r²SCAN gives a defect pair of an Al atom occupying a Zr lattice site and a H interstitial (Al(Zr)–H(i)) in ordered Hf0.5Zr0.5O2 [Pc, #7] (polar orthorhombic phase, Hf and Zr in alternate (001) planes, charge 0, C1 symmetry, atom: the defect's H, with 1 O and 1 Hf as neighbours) (remark: further local modes may be missing) a ∠O–H–Hf of 143 °, a H...O separation to the closest acceptor toward which the O-H bond is directed of 1.84 Å, an O···O distance to the nearest acceptor that the O–H bond points toward of 2.75 Å and an O-H···O angle to the nearest acceptor that the O-H bond points toward of 152 °.

r²SCAN gives a H interstitial (H(i)) in hafnon (HfSiO4) (charge +1, C1 symmetry, atom: the defect's H, with 1 O and 1 Hf as neighbours) a ∠O–H–Hf of 64 °, a H...O separation to the closest acceptor toward which the O-H bond is directed of 1.89 Å, an O···O distance to the nearest acceptor that the O–H bond points toward of 2.86 Å and an O-H···O angle to the nearest acceptor that the O-H bond points toward of 166 °.